Computed values

CaCuPN [P4/nmm] by OFR2 -> E_form -0.82 eV/atom